DFT results

## SrAu<sub>3</sub>(11-20) slab [R-3m], slab thickness = 4.7 Å
r²SCAN results
work function φ: 4.66 eV

## indium(001) slab [P4<sub>1</sub>32], slab thickness = 6.0 Å
HSE06 results
work function φ: 3.96 eV
expt.: In (I4/mmm): work function 4.1 eV (approximate)

## NiCu<sub>2</sub>Al(100) slab [I4/mmm], slab thickness = 7.0 Å
HSE06 results
work function φ: 4.44 eV

## Ru2Co5, (0001) film, about 14 Å thick ({111} on the underlying cubic axes)
LDA results
work function φ: 5.53 eV

## NiCu<sub>4</sub>Al<sub>2</sub>(010) slab [Cm], slab thickness = 5.4 Å
LDA results
work function φ: 4.64 eV

## TiCuB(001) slab [Cmcm], slab thickness = 4.5 Å
PBEsol results
work function φ: 4.22 eV

## TiNbMnRu, (110) surface slab, roughly 9 Å in thickness, outermost Mn sites occupied by Re
rev-vdW-DF2 results
work function φ: 4.91 eV

## Sr<sub>2</sub>Ni<sub>2</sub>As<sub>2</sub>N(010) slab [C2/m], slab thickness = 5.9 Å
HSE06 results
work function φ: 3.82 eV

## SrRhGe<sub>3</sub>(100) slab [I4mm], slab thickness = 8.8 Å
r²SCAN results
work function φ: 3.78 eV

## MnFe3 [P63/mmc], (0001) surface, 7.8 Å film
TM results
work function φ: 4.63 eV

## TiRu<sub>3</sub>P<sub>2</sub>(010) slab [Pmc2<sub>1</sub>], slab thickness = 20.4 Å
r²SCAN+D3(BJ) results
work function φ: 3.99 eV

## CaPt<sub>2</sub>In(10-10) slab [P6<sub>3</sub>/mmc], slab thickness = 11.8 Å
PBEsol results
work function φ: 3.82 eV